Simulation summary

With r2SCAN+rVV10, we obtain for KNb2AsS2 (P-6m2, No. 187) a magnetization M of 0.0 Bohr magnetons per atom.

With r2SCANh, we obtain for Ge23RuN32 (P-43m) a magnetization M of 0.0 Bohr magnetons per atom.